{"compound": "amorphous InGaZnO4 of low density (5.24 g/cm³)", "system": "O atom (bonded to 2 Ga and 1 Zn; 3.21 Å from the defect) at interstitial H (charge -1; as H on metal; nearest metals Ga at 1.6 Å, Zn at 1.8 Å, Ga at 3.0 Å, Zn at 3.2 Å and Ga at 3.3 Å)", "method": "HSE06 on r2SCAN geometries", "remark": "such values missed their lab check; a learned potential made the glass; usually not the lowest form at this charge", "¹⁷O C_Q [MHz]": 5.42}
{"compound": "HCl/hydroxylated β-Ga2O3(010) (HCl coverage 5.8 nm⁻², initial terminal OH 5.8 nm⁻², initial bridging OH 5.8 nm⁻²)", "system": "surface area of 1.37 nm² per cell", "method": "r2SCAN+rVV10", "remark": "a rebuilt layer, which a real surface needn't reach", "number of severed backbonds in the slab cell": 6}